{"formula": "monoclinic Th2O(AsO3)(AsO4)", "sg": "#8", "xc": "HSE", "calculated smallest direct band-gap energy E_g,dir [eV]": 4.89, "bandgap calculated with spin–orbit coupling (SOC) [eV]": 4.69, "calculated SOC-corrected minimum direct gap [eV]": 4.85}
{"formula": "tetragonal CsNaTe", "sg": "#129", "xc": "HSE", "calculated smallest direct band-gap energy E_g,dir [eV]": 2.99, "bandgap calculated with spin–orbit coupling (SOC) [eV]": 2.62, "calculated SOC-corrected minimum direct gap [eV]": 2.73}